Relaxed structures from a DFT study of these cases:
- H2 adsorbed on AlN(0001), with NH2 on three in four of the top Al atoms and NH3 on the rest, carrying the product of Ru(C6H6)(chd) → Ru(C6H6)* + chd
- the reaction Ru(C6H6)* + H2 → Ru(C6H6)(H2) (which leaves the surface, with the co-reactant's H-H bond parted) on AlN(0001), with NH2 on three in four of the top Al atoms and NH3 on the rest, carrying the product of Ru(C6H6)(chd) → Ru(C6H6)* + chd
- the reaction Ru(C6H6)* + H2 → RuH(C6H6·H)* on AlN(0001), with NH2 on three in four of the top Al atoms and NH3 on the rest, carrying the product of Ru(C6H6)(chd) → Ru(C6H6)* + chd
- the reaction Ru(C6H6)* + H2 → Ru(H2)* + C6H6 (with the co-reactant's H-H bond parted) on AlN(0001), with NH2 on three in four of the top Al atoms and NH3 on the rest, carrying the product of Ru(C6H6)(chd) → Ru(C6H6)* + chd

They can include metastable forms and reference structures, such as a clean host or a free molecule. Learned potentials proposed many of the starting structures, and made any amorphous part.

A slab (Al48C6H44N60Ru), relaxed in r2SCAN+rVV10 with the first 57 atoms held:
159
Lattice="10.7517 0 0 -5.3759 9.3113 0 0 0 30" pbc="T T F"
H 1.787 0.009 6
H -0.886 1.552 6
H 1.786 3.095 6
H 7.163 3.113 6
H 4.49 4.656 6
H 1.787 6.216 6
H 7.163 6.199 6
H -0.885 7.759 6
H 1.787 9.303 6
N 7.169 0.002 7.022
N 4.48 1.552 7.023
N 9.854 1.552 7.022
N 1.793 3.106 7.022
N 7.169 3.103 7.022
N -0.896 4.656 7.023
N 4.478 4.656 7.022
N -3.583 6.209 7.023
N 1.793 6.206 7.022
N -0.897 7.76 7.023
N 4.48 7.759 7.023
N -3.583 9.31 7.023
Al 3.621 0.063 7.587
Al 0.896 1.552 7.617
Al 6.199 1.552 7.587
Al 3.62 3.04 7.587
Al -1.755 3.167 7.587
Al 0.823 4.656 7.587
Al 6.272 4.656 7.617
Al -1.755 6.144 7.587
Al 3.62 6.271 7.587
Al 0.896 7.76 7.617
Al 6.199 7.759 7.587
Al 3.621 9.248 7.587
N 3.584 0 9.482
N 8.96 0 9.482
N 0.896 1.552 9.482
N 6.272 1.552 9.482
N -1.792 3.104 9.482
N 3.584 3.104 9.482
N 0.896 4.656 9.482
N 6.272 4.656 9.482
N -1.792 6.208 9.482
N 3.584 6.208 9.482
N -4.48 7.759 9.482
N 0.896 7.759 9.482
Al 1.792 0 10.07
Al 7.168 0 10.07
Al -0.896 1.552 10.07
Al 4.48 1.552 10.07
Al 1.792 3.104 10.07
Al 7.168 3.104 10.07
Al -0.896 4.656 10.07
Al 4.48 4.656 10.07
Al -3.584 6.208 10.07
Al 1.792 6.208 10.07
Al -0.896 7.759 10.07
Al 4.48 7.759 10.07
N 1.791 0.002 11.96
N -0.888 1.551 11.952
N 4.479 1.552 11.965
N 1.789 3.1 11.956
N 7.166 3.111 11.954
N -0.898 4.655 11.963
N 4.484 4.659 11.96
N 1.791 6.212 11.955
N 7.164 6.204 11.961
N -0.893 7.756 11.959
N 4.481 7.756 11.972
N 1.79 9.31 11.954
Al 8.958 0.008 12.551
Al 0.897 1.551 12.578
Al 6.279 1.557 12.552
Al 3.58 3.111 12.551
Al 8.958 3.095 12.555
Al 0.899 4.657 12.552
Al 6.272 4.655 12.583
Al -1.798 6.207 12.562
Al 3.577 6.202 12.564
Al -4.471 7.759 12.566
Al 0.897 7.761 12.566
Al -1.794 9.305 12.559
N 8.956 0.006 14.433
N 6.278 1.563 14.438
N 3.58 3.113 14.437
N 8.962 3.086 14.437
N 0.899 4.661 14.437
N 0.903 1.55 14.463
N 6.267 4.653 14.471
N -1.801 6.204 14.455
N 3.565 6.205 14.468
N -4.474 7.764 14.465
N 0.899 7.764 14.45
N -1.783 9.303 14.452
Al 4.475 7.766 14.949
Al 4.485 1.559 14.95
Al -0.9 4.645 14.966
Al 1.806 0.005 15.088
Al 7.163 0.009 15.054
Al -0.888 1.54 15.074
Al 1.792 3.106 15.054
Al 7.179 3.108 15.076
Al 4.476 4.652 15.075
Al 1.761 6.216 15.063
Al 7.154 6.206 15.097
Al -0.881 7.747 15.051
N 9.912 1.363 16.917
N 4.447 1.623 16.899
N 1.713 3.12 16.918
N 7.3 3.185 16.925
N -0.859 4.515 16.873
N 4.548 4.542 16.943
N 7.099 6.219 16.939
N -0.988 7.698 16.938
N 4.375 7.802 16.903
N 1.837 9.236 16.894
N 1.875 0.119 16.95
N 1.651 6.135 16.969
H -0.052 3.918 17.123
H -1.861 7.176 17.091
H 3.443 8.213 17.146
H 3.54 1.233 17.205
H 4.515 2.628 17.165
H -1.742 4.093 17.188
H 1.592 5.142 17.197
H 0.991 0.455 17.331
H 5.22 1.104 17.312
H 1.626 2.174 17.273
H 5.383 5.027 17.272
H 4.531 6.884 17.31
H 5.066 8.459 17.257
H -1.201 8.626 17.28
H 9.118 0.926 17.364
H 7.904 2.51 17.374
H 2.526 3.478 17.401
H 2.52 6.434 17.393
H 1.292 8.528 17.411
H 7.185 0.767 17.451
H -0.475 2.073 17.534
H 6.479 3.328 17.495
H 3.78 4.845 17.527
H -0.683 5.397 17.452
H 7.376 5.408 17.475
H -3.168 8.672 17.526
H -3.918 6.97 17.552
Ru 0.277 6.928 18.525
H 2.384 1.334 19.491
H 5.11 0.137 20.129
H -2.081 7.75 20.101
H 2.56 1.55 20.181
C 0.596 5.625 20.25
H 2.663 6.277 20.194
C 1.629 6.61 20.22
C -1.05 7.419 20.171
C -0.004 8.395 20.168
H 0.858 4.573 20.26
H -1.564 5.304 20.311
C -0.761 6.032 20.257
C 1.345 8 20.268
H 2.145 8.731 20.313

A slab (Al48C6H44N60Ru, net moment 0.5 μB), relaxed in r2SCAN+rVV10 with the first 57 atoms held:
159
Lattice="10.7517 0 0 -5.3759 9.3113 0 0 0 30" pbc="T T F"
H 1.787 0.009 6
H -0.886 1.552 6
H 1.786 3.095 6
H 7.163 3.113 6
H 4.49 4.656 6
H 1.787 6.216 6
H 7.163 6.199 6
H -0.885 7.759 6
H 1.787 9.303 6
N 7.169 0.002 7.022
N 4.48 1.552 7.023
N 9.854 1.552 7.022
N 1.793 3.106 7.022
N 7.169 3.103 7.022
N -0.896 4.656 7.023
N 4.478 4.656 7.022
N -3.583 6.209 7.023
N 1.793 6.206 7.022
N -0.897 7.76 7.023
N 4.48 7.759 7.023
N -3.583 9.31 7.023
Al 3.621 0.063 7.587
Al 0.896 1.552 7.617
Al 6.199 1.552 7.587
Al 3.62 3.04 7.587
Al -1.755 3.167 7.587
Al 0.823 4.656 7.587
Al 6.272 4.656 7.617
Al -1.755 6.144 7.587
Al 3.62 6.271 7.587
Al 0.896 7.76 7.617
Al 6.199 7.759 7.587
Al 3.621 9.248 7.587
N 3.584 0 9.482
N 8.96 0 9.482
N 0.896 1.552 9.482
N 6.272 1.552 9.482
N -1.792 3.104 9.482
N 3.584 3.104 9.482
N 0.896 4.656 9.482
N 6.272 4.656 9.482
N -1.792 6.208 9.482
N 3.584 6.208 9.482
N -4.48 7.759 9.482
N 0.896 7.759 9.482
Al 1.792 0 10.07
Al 7.168 0 10.07
Al -0.896 1.552 10.07
Al 4.48 1.552 10.07
Al 1.792 3.104 10.07
Al 7.168 3.104 10.07
Al -0.896 4.656 10.07
Al 4.48 4.656 10.07
Al -3.584 6.208 10.07
Al 1.792 6.208 10.07
Al -0.896 7.759 10.07
Al 4.48 7.759 10.07
N 1.791 0.005 11.955
N 7.164 -0.001 11.96
N -0.894 1.551 11.96
N 4.48 1.553 11.963
N 1.787 3.097 11.952
N 7.166 3.109 11.96
N -0.899 4.656 11.971
N 4.487 4.654 11.955
N 1.792 6.21 11.954
N 7.169 6.203 11.959
N -0.891 7.758 11.955
N 4.48 7.761 11.966
Al 8.955 0.005 12.559
Al 0.894 1.551 12.579
Al 6.275 1.558 12.562
Al 3.577 3.11 12.555
Al 8.955 3.096 12.566
Al 0.904 4.653 12.551
Al 6.271 4.656 12.584
Al -1.794 6.216 12.564
Al 3.585 6.199 12.553
Al -4.471 7.759 12.552
Al 0.897 7.757 12.566
Al -1.793 9.308 12.552
N 3.567 3.11 14.437
N 0.903 4.656 14.432
N 3.591 6.197 14.439
N -4.471 7.759 14.438
N -1.789 9.306 14.438
N 0.89 1.546 14.464
N 6.273 1.562 14.454
N 8.96 3.096 14.464
N 6.272 4.661 14.47
N -1.785 6.225 14.467
N 0.899 7.755 14.45
N 3.572 9.307 14.454
Al -0.889 4.656 14.948
Al 4.473 1.56 14.967
Al 4.483 7.751 14.952
Al 1.793 0 15.056
Al 9.852 1.538 15.091
Al 1.777 3.102 15.072
Al 7.173 3.116 15.097
Al 4.478 4.643 15.077
Al -3.585 6.213 15.075
Al 1.802 6.207 15.052
Al -0.873 7.781 15.063
Al 1.773 9.305 15.05
N 1.846 0.058 16.921
N 7.158 0.113 16.938
N 4.341 1.585 16.875
N 1.602 3.148 16.916
N 7.219 3.162 16.938
N 4.487 4.498 16.925
N -0.806 4.723 16.899
N 1.705 6.199 16.892
N 7.036 6.202 16.942
N 4.559 7.752 16.902
N 9.916 1.421 16.952
N -0.885 7.913 16.968
H 7.142 1.13 17.089
H 3.417 1.189 17.121
H 0.019 5.316 17.147
H 4.422 2.559 17.192
H 5.394 7.189 17.166
H -1.714 8.461 17.2
H 4.676 8.734 17.208
H 1.069 0.6 17.282
H -0.098 2.008 17.337
H -0.592 3.792 17.251
H -1.676 5.05 17.31
H 7.042 5.235 17.265
H 3.723 7.343 17.316
H 2.694 9.148 17.278
H 1.628 4.057 17.358
H 3.604 4.309 17.379
H 2.457 5.804 17.442
H -1.063 7.01 17.39
H 1.375 7.026 17.414
H -3.622 8.48 17.395
H 5.008 0.983 17.459
H 9.101 1.5 17.539
H 2.046 2.48 17.529
H 8.007 3.003 17.542
H 6.381 3.317 17.483
H 5.027 5.132 17.496
H -3.07 6.714 17.529
Ru 0.49 8.703 18.525
H 0.411 3.453 19.526
H 7.292 1.414 20.139
H 0.055 3.692 20.135
C 1.96 8.547 20.147
H 3.044 8.515 20.081
C 6.69 0.512 20.186
H -0.791 6.545 20.168
C -0.187 7.448 20.2
H -1.933 8.749 20.247
C -0.849 8.714 20.249
C 5.278 0.603 20.283
H 1.716 6.38 20.304
C 1.224 7.345 20.259
H 4.786 1.567 20.358

A slab (Al48C6H44N60Ru), relaxed in r2SCAN+rVV10 with the first 57 atoms held:
159
Lattice="10.7517 0 0 -5.3759 9.3113 0 0 0 30" pbc="T T F"
H 1.787 0.009 6
H -0.886 1.552 6
H 1.786 3.095 6
H 7.163 3.113 6
H 4.49 4.656 6
H 1.787 6.216 6
H 7.163 6.199 6
H -0.885 7.759 6
H 1.787 9.303 6
N 7.169 0.002 7.022
N 4.48 1.552 7.023
N 9.854 1.552 7.022
N 1.793 3.106 7.022
N 7.169 3.103 7.022
N -0.896 4.656 7.023
N 4.478 4.656 7.022
N -3.583 6.209 7.023
N 1.793 6.206 7.022
N -0.897 7.76 7.023
N 4.48 7.759 7.023
N -3.583 9.31 7.023
Al 3.621 0.063 7.587
Al 0.896 1.552 7.617
Al 6.199 1.552 7.587
Al 3.62 3.04 7.587
Al -1.755 3.167 7.587
Al 0.823 4.656 7.587
Al 6.272 4.656 7.617
Al -1.755 6.144 7.587
Al 3.62 6.271 7.587
Al 0.896 7.76 7.617
Al 6.199 7.759 7.587
Al 3.621 9.248 7.587
N 3.584 0 9.482
N 8.96 0 9.482
N 0.896 1.552 9.482
N 6.272 1.552 9.482
N -1.792 3.104 9.482
N 3.584 3.104 9.482
N 0.896 4.656 9.482
N 6.272 4.656 9.482
N -1.792 6.208 9.482
N 3.584 6.208 9.482
N -4.48 7.759 9.482
N 0.896 7.759 9.482
Al 1.792 0 10.07
Al 7.168 0 10.07
Al -0.896 1.552 10.07
Al 4.48 1.552 10.07
Al 1.792 3.104 10.07
Al 7.168 3.104 10.07
Al -0.896 4.656 10.07
Al 4.48 4.656 10.07
Al -3.584 6.208 10.07
Al 1.792 6.208 10.07
Al -0.896 7.759 10.07
Al 4.48 7.759 10.07
N 1.789 3.098 11.948
N 4.487 4.655 11.947
N 1.793 6.21 11.946
N 1.791 0.005 11.951
N -0.894 1.55 11.954
N 4.48 1.553 11.956
N 7.165 3.109 11.952
N -0.897 4.654 11.96
N 7.167 6.206 11.953
N -0.894 7.759 11.955
N 4.481 7.761 11.961
N 1.788 9.31 11.954
Al 3.58 0.001 12.563
Al 8.954 0.004 12.564
Al 0.895 1.551 12.581
Al 6.273 1.558 12.567
Al 3.582 3.11 12.559
Al 8.955 3.097 12.564
Al 0.904 4.655 12.556
Al 6.271 4.657 12.583
Al -1.794 6.21 12.564
Al 3.584 6.198 12.559
Al -4.471 7.762 12.563
Al 0.898 7.756 12.571
N 3.579 0.002 14.448
N 3.578 3.111 14.435
N 8.959 3.095 14.449
N 0.905 4.658 14.433
N 3.589 6.197 14.437
N -4.473 7.764 14.448
N 0.898 7.752 14.448
N 0.891 1.548 14.461
N 6.271 1.563 14.452
N 6.274 4.663 14.461
N -1.789 6.207 14.456
N 3.57 9.308 14.455
Al 4.475 1.557 14.995
Al -0.886 4.648 14.968
Al -0.883 7.768 15.046
Al 4.478 7.754 14.958
Al 1.784 0.002 15.091
Al 9.851 1.548 15.081
Al 1.792 3.1 15.063
Al 7.174 3.12 15.094
Al 4.484 4.645 15.084
Al -3.585 6.211 15.079
Al 1.801 6.209 15.079
Al 1.767 9.307 15.061
N 7.068 0.091 16.934
N -0.839 1.627 16.944
N 4.406 1.652 16.906
N 1.85 3.021 16.919
N 7.27 3.17 16.93
N 4.516 4.535 16.916
N -0.774 4.578 16.915
N 1.788 6.187 16.915
N 7.015 6.213 16.941
N 4.507 7.673 16.905
N -0.94 7.815 16.92
N -3.687 9.276 16.932
H -1.798 8.329 17.139
H 7.046 1.09 17.16
H 3.46 2.001 17.155
H 5.01 2.426 17.179
H -0.689 3.569 17.158
H 0.074 5.086 17.221
H 5.34 7.092 17.152
H 3.649 7.229 17.246
H -0.049 1.075 17.278
H 1.057 2.545 17.328
H 7.067 5.255 17.277
H -1.089 6.896 17.319
H 4.629 8.589 17.326
H 1.855 3.936 17.355
H -1.606 4.93 17.378
H 2.516 5.709 17.43
H 2.541 9.062 17.37
H 2.068 0.675 17.541
H 4.704 0.827 17.545
H 9.105 1.357 17.488
H 8.054 2.92 17.509
H 6.493 3.46 17.505
H 3.789 4.087 17.452
H 5.037 5.161 17.51
H -3.077 6.747 17.49
H -3.849 8.445 17.476
H 1.357 6.865 17.555
Ru 0.351 8.613 18.48
H 2.97 2.742 19.515
H -1.341 6.718 19.901
C -0.45 7.335 20.022
H 8.046 0.152 20.06
H 3.437 2.558 20.065
C 1.77 8.852 20.11
C 5.904 0.22 20.343
C -0.653 8.728 20.305
C 0.79 6.678 20.417
H -1.642 9.148 20.448
H 5.865 1.292 20.507
C 1.909 7.445 20.457
H 0.808 5.62 20.659
H 2.875 7.034 20.735

A slab (Al48C6H42N60Ru, net moment 0.5 μB), relaxed in r2SCAN+rVV10 with the first 57 atoms held:
157
Lattice="10.7517 0 0 -5.3759 9.3113 0 0 0 30" pbc="T T F"
H 1.787 0.009 6
H -0.886 1.552 6
H 1.786 3.095 6
H 7.163 3.113 6
H 4.49 4.656 6
H 1.787 6.216 6
H 7.163 6.199 6
H -0.885 7.759 6
H 1.787 9.303 6
N 7.169 0.002 7.022
N 4.48 1.552 7.023
N 9.854 1.552 7.022
N 1.793 3.106 7.022
N 7.169 3.103 7.022
N -0.896 4.656 7.023
N 4.478 4.656 7.022
N -3.583 6.209 7.023
N 1.793 6.206 7.022
N -0.897 7.76 7.023
N 4.48 7.759 7.023
N -3.583 9.31 7.023
Al 3.621 0.063 7.587
Al 0.896 1.552 7.617
Al 6.199 1.552 7.587
Al 3.62 3.04 7.587
Al -1.755 3.167 7.587
Al 0.823 4.656 7.587
Al 6.272 4.656 7.617
Al -1.755 6.144 7.587
Al 3.62 6.271 7.587
Al 0.896 7.76 7.617
Al 6.199 7.759 7.587
Al 3.621 9.248 7.587
N 3.584 0 9.482
N 8.96 0 9.482
N 0.896 1.552 9.482
N 6.272 1.552 9.482
N -1.792 3.104 9.482
N 3.584 3.104 9.482
N 0.896 4.656 9.482
N 6.272 4.656 9.482
N -1.792 6.208 9.482
N 3.584 6.208 9.482
N -4.48 7.759 9.482
N 0.896 7.759 9.482
Al 1.792 0 10.07
Al 7.168 0 10.07
Al -0.896 1.552 10.07
Al 4.48 1.552 10.07
Al 1.792 3.104 10.07
Al 7.168 3.104 10.07
Al -0.896 4.656 10.07
Al 4.48 4.656 10.07
Al -3.584 6.208 10.07
Al 1.792 6.208 10.07
Al -0.896 7.759 10.07
Al 4.48 7.759 10.07
N 1.791 0.005 11.955
N -0.894 1.552 11.96
N 4.48 1.554 11.963
N 1.787 3.097 11.952
N 7.167 3.109 11.96
N -0.899 4.656 11.971
N 4.487 4.654 11.954
N 1.792 6.21 11.954
N 7.169 6.203 11.959
N -0.891 7.758 11.955
N 4.48 7.761 11.965
N 1.788 9.31 11.959
Al 8.955 0.005 12.559
Al 0.894 1.552 12.578
Al 6.275 1.558 12.562
Al 3.577 3.11 12.555
Al 8.955 3.096 12.566
Al 0.904 4.653 12.551
Al 6.271 4.656 12.583
Al -1.793 6.216 12.564
Al 3.585 6.199 12.553
Al -4.471 7.759 12.552
Al 0.897 7.757 12.566
Al -1.793 9.308 12.552
N 3.567 3.111 14.436
N 0.903 4.656 14.433
N 3.59 6.198 14.438
N -4.47 7.759 14.437
N 0.898 7.755 14.45
N -1.789 9.306 14.437
N 0.89 1.547 14.464
N 6.272 1.562 14.454
N 8.96 3.097 14.464
N 6.272 4.661 14.47
N -1.784 6.225 14.469
N 3.572 9.308 14.453
Al -0.888 4.656 14.949
Al 4.472 1.561 14.966
Al 4.483 7.751 14.951
Al 1.774 9.304 15.049
Al 1.793 0 15.055
Al 9.853 1.538 15.09
Al 1.778 3.103 15.074
Al 7.173 3.116 15.096
Al 4.479 4.644 15.076
Al -3.585 6.214 15.075
Al 1.802 6.207 15.054
Al -0.873 7.782 15.065
N 1.845 0.058 16.92
N 7.162 0.112 16.936
N 4.338 1.589 16.873
N 1.603 3.149 16.916
N 7.219 3.168 16.937
N 4.485 4.498 16.924
N -0.808 4.72 16.903
N 1.704 6.206 16.894
N 7.035 6.205 16.943
N 4.56 7.749 16.9
N 9.919 1.422 16.95
N -0.884 7.916 16.97
H 7.147 1.129 17.087
H 3.416 1.189 17.12
H 0.013 5.319 17.149
H 4.414 2.565 17.187
H 5.396 7.186 17.163
H -1.714 8.462 17.202
H 4.677 8.729 17.209
H 1.065 0.596 17.279
H -0.096 2.009 17.337
H -0.587 3.79 17.251
H -1.682 5.04 17.31
H 7.041 5.238 17.267
H 3.724 7.338 17.312
H 2.697 9.143 17.275
H 1.619 4.053 17.367
H 3.599 4.312 17.373
H 2.447 5.805 17.449
H -1.057 7.013 17.394
H 1.369 7.032 17.415
H -3.62 8.48 17.393
H 5.01 0.994 17.456
H 9.106 1.489 17.542
H 2.032 2.475 17.532
H 8 2.981 17.542
H 6.379 3.316 17.48
H 5.022 5.133 17.498
H -3.065 6.715 17.524
Ru 0.492 8.714 18.525
H 7.427 1.345 20.114
H 3.035 8.376 20.083
C 1.955 8.48 20.146
C 6.769 0.484 20.174
H -0.924 6.668 20.198
C -0.261 7.529 20.217
C -0.841 8.835 20.248
H -1.92 8.941 20.248
C 5.366 0.671 20.269
H 4.941 1.668 20.334
H 1.566 6.337 20.326
C 1.139 7.332 20.271

A slab (Al48H38N60Ru), relaxed in r2SCAN+rVV10 with the first 57 atoms held:
147
Lattice="10.7517 0 0 -5.3759 9.3113 0 0 0 30" pbc="T T F"
H 1.787 0.009 6
H -0.886 1.552 6
H 1.786 3.095 6
H 7.163 3.113 6
H 4.49 4.656 6
H 1.787 6.216 6
H 7.163 6.199 6
H -0.885 7.759 6
H 1.787 9.303 6
N 7.169 0.002 7.022
N 4.48 1.552 7.023
N 9.854 1.552 7.022
N 1.793 3.106 7.022
N 7.169 3.103 7.022
N -0.896 4.656 7.023
N 4.478 4.656 7.022
N -3.583 6.209 7.023
N 1.793 6.206 7.022
N -0.897 7.76 7.023
N 4.48 7.759 7.023
N -3.583 9.31 7.023
Al 3.621 0.063 7.587
Al 0.896 1.552 7.617
Al 6.199 1.552 7.587
Al 3.62 3.04 7.587
Al -1.755 3.167 7.587
Al 0.823 4.656 7.587
Al 6.272 4.656 7.617
Al -1.755 6.144 7.587
Al 3.62 6.271 7.587
Al 0.896 7.76 7.617
Al 6.199 7.759 7.587
Al 3.621 9.248 7.587
N 3.584 0 9.482
N 8.96 0 9.482
N 0.896 1.552 9.482
N 6.272 1.552 9.482
N -1.792 3.104 9.482
N 3.584 3.104 9.482
N 0.896 4.656 9.482
N 6.272 4.656 9.482
N -1.792 6.208 9.482
N 3.584 6.208 9.482
N -4.48 7.759 9.482
N 0.896 7.759 9.482
Al 1.792 0 10.07
Al 7.168 0 10.07
Al -0.896 1.552 10.07
Al 4.48 1.552 10.07
Al 1.792 3.104 10.07
Al 7.168 3.104 10.07
Al -0.896 4.656 10.07
Al 4.48 4.656 10.07
Al -3.584 6.208 10.07
Al 1.792 6.208 10.07
Al -0.896 7.759 10.07
Al 4.48 7.759 10.07
N 7.166 -0.001 11.947
N -0.889 1.551 11.949
N 7.168 3.108 11.949
N 1.791 6.21 11.948
N 1.791 0.003 11.952
N 4.48 1.553 11.957
N 1.788 3.1 11.95
N -0.897 4.654 11.953
N 4.484 4.657 11.951
N 7.163 6.204 11.952
N -0.894 7.758 11.954
N 4.481 7.76 11.962
Al 8.957 0.009 12.562
Al 0.896 1.55 12.586
Al 6.278 1.556 12.562
Al 3.579 3.11 12.559
Al 8.96 3.098 12.566
Al 0.897 4.656 12.559
Al 6.272 4.653 12.585
Al -1.799 6.204 12.562
Al 3.581 6.203 12.562
Al -4.472 7.76 12.569
Al 0.9 7.76 12.567
Al -1.795 9.31 12.561
N 3.59 -0.001 14.447
N 8.951 0.006 14.442
N 6.277 1.557 14.444
N -1.785 3.094 14.445
N 3.578 3.111 14.438
N 0.894 4.66 14.438
N -1.803 6.202 14.445
N 0.903 7.757 14.443
N 0.9 1.548 14.466
N 6.269 4.649 14.463
N 3.577 6.207 14.451
N -4.473 7.765 14.457
Al 4.486 1.56 14.974
Al -0.899 4.656 14.999
Al -0.882 7.749 15.024
Al 4.479 7.764 14.961
Al 1.805 0.002 15.103
Al 9.86 1.543 15.085
Al 1.788 3.105 15.067
Al 7.179 3.107 15.088
Al 4.477 4.652 15.077
Al 1.778 6.207 15.062
Al 7.152 6.203 15.098
Al 1.781 9.309 15.076
N 9.897 1.387 16.922
N 4.446 1.655 16.919
N 1.697 3.125 16.924
N 7.298 3.186 16.924
N 4.551 4.54 16.935
N -0.883 4.571 16.917
N 1.692 6.128 16.935
N 7.031 6.233 16.929
N -1.018 7.735 16.895
N 4.386 7.8 16.908
N 1.822 9.209 16.923
N 1.841 0.118 16.952
H -1.883 7.215 17.072
H 3.535 1.296 17.239
H 4.52 2.671 17.157
H -0.073 3.984 17.181
H -1.76 4.118 17.209
H 1.596 5.161 17.239
H 3.453 8.198 17.167
H -1.222 8.663 17.24
H 0.977 0.488 17.342
H 1.621 2.181 17.286
H 5.378 5.041 17.262
H 4.563 6.885 17.313
H 5.086 8.452 17.257
H 7.249 0.777 17.422
H 9.143 0.924 17.406
H 5.196 1.148 17.385
H 7.914 2.54 17.396
H 2.495 3.504 17.415
H 2.507 6.482 17.42
H 1.113 8.662 17.446
H -0.474 2.095 17.531
H 6.502 3.381 17.513
H 3.773 4.852 17.5
H -0.76 5.454 17.523
H 7.403 5.494 17.509
H -3.825 7.07 17.477
H -3.115 8.801 17.62
Ru 0.206 7.035 18.412
H -1.071 6.655 19.247
H -0.411 8.159 19.353

A slab (Al48H38N60Ru), relaxed in r2SCAN+rVV10 with the first 57 atoms held:
147
Lattice="10.7517 0 0 -5.3759 9.3113 0 0 0 30" pbc="T T F"
H 1.787 0.009 6
H -0.886 1.552 6
H 1.786 3.095 6
H 7.163 3.113 6
H 4.49 4.656 6
H 1.787 6.216 6
H 7.163 6.199 6
H -0.885 7.759 6
H 1.787 9.303 6
N 7.169 0.002 7.022
N 4.48 1.552 7.023
N 9.854 1.552 7.022
N 1.793 3.106 7.022
N 7.169 3.103 7.022
N -0.896 4.656 7.023
N 4.478 4.656 7.022
N -3.583 6.209 7.023
N 1.793 6.206 7.022
N -0.897 7.76 7.023
N 4.48 7.759 7.023
N -3.583 9.31 7.023
Al 3.621 0.063 7.587
Al 0.896 1.552 7.617
Al 6.199 1.552 7.587
Al 3.62 3.04 7.587
Al -1.755 3.167 7.587
Al 0.823 4.656 7.587
Al 6.272 4.656 7.617
Al -1.755 6.144 7.587
Al 3.62 6.271 7.587
Al 0.896 7.76 7.617
Al 6.199 7.759 7.587
Al 3.621 9.248 7.587
N 3.584 0 9.482
N 8.96 0 9.482
N 0.896 1.552 9.482
N 6.272 1.552 9.482
N -1.792 3.104 9.482
N 3.584 3.104 9.482
N 0.896 4.656 9.482
N 6.272 4.656 9.482
N -1.792 6.208 9.482
N 3.584 6.208 9.482
N -4.48 7.759 9.482
N 0.896 7.759 9.482
Al 1.792 0 10.07
Al 7.168 0 10.07
Al -0.896 1.552 10.07
Al 4.48 1.552 10.07
Al 1.792 3.104 10.07
Al 7.168 3.104 10.07
Al -0.896 4.656 10.07
Al 4.48 4.656 10.07
Al -3.584 6.208 10.07
Al 1.792 6.208 10.07
Al -0.896 7.759 10.07
Al 4.48 7.759 10.07
N 1.788 0.008 11.948
N 1.795 6.209 11.95
N 7.161 6.202 11.95
N 7.164 0.001 11.95
N -0.893 1.552 11.955
N 4.482 1.557 11.956
N 1.789 3.101 11.955
N 7.169 3.109 11.957
N 4.485 4.649 11.955
N -0.895 4.653 11.957
N -0.894 7.757 11.951
N 4.48 7.759 11.959
Al 3.581 0.004 12.546
Al 8.956 0.004 12.559
Al 0.894 1.555 12.585
Al 6.276 1.558 12.567
Al 3.578 3.106 12.574
Al 8.96 3.1 12.573
Al 0.9 4.658 12.564
Al 6.271 4.654 12.59
Al -1.802 6.203 12.551
Al 3.588 6.197 12.563
Al -4.472 7.762 12.556
Al 0.901 7.758 12.56
N 3.586 0.004 14.422
N 0.896 4.671 14.448
N -1.808 6.204 14.433
N 3.599 6.194 14.447
N -4.469 7.771 14.437
N 0.899 7.757 14.435
N 3.573 9.308 14.443
N 0.891 1.553 14.466
N 6.277 1.559 14.456
N -1.782 3.104 14.464
N 3.57 3.095 14.464
N 6.272 4.654 14.472
Al 4.486 1.546 14.996
Al -0.895 4.673 14.995
Al -0.893 7.758 14.981
Al 4.486 7.757 14.961
Al 1.801 0.008 15.068
Al 9.852 1.54 15.085
Al 1.771 3.11 15.089
Al 7.182 3.113 15.1
Al 4.483 4.634 15.098
Al 1.806 6.219 15.068
Al 7.151 6.217 15.083
Al 1.782 9.303 15.061
N -1.03 7.755 16.846
N 7.109 0.07 16.935
N 1.843 0.176 16.916
N 9.904 1.405 16.938
N 4.422 1.479 16.938
N 1.581 3.183 16.931
N 7.251 3.254 16.944
N 4.507 4.453 16.938
N -0.886 4.66 16.947
N 6.962 6.22 16.929
N 1.928 6.307 16.902
N 4.532 7.782 16.9
H -1.618 6.979 17.126
H -1.574 8.553 17.143
H 6.945 1.034 17.212
H 3.44 1.222 17.163
H -0.165 3.955 17.182
H -1.807 4.313 17.246
H 5.327 7.176 17.18
H 4.691 8.758 17.2
H 0.972 0.576 17.253
H 4.612 2.422 17.291
H 7.124 5.304 17.336
H 2.729 5.829 17.3
H 3.654 7.428 17.286
H 2.629 9.148 17.341
H -0.211 2.061 17.378
H 6.369 3.463 17.399
H 1.792 4.058 17.391
H 3.676 4.161 17.429
H 4.997 0.788 17.466
H 9.058 1.395 17.483
H 1.885 2.419 17.519
H 5.034 5.1 17.51
H -0.64 5.489 17.516
H 7.81 2.688 17.56
H 1.133 6.093 17.554
H -3.396 6.898 17.563
H -3.328 8.733 17.555
Ru 0.565 7.861 18.15
H -0.361 8.84 19.019
H -0.188 6.729 19.058
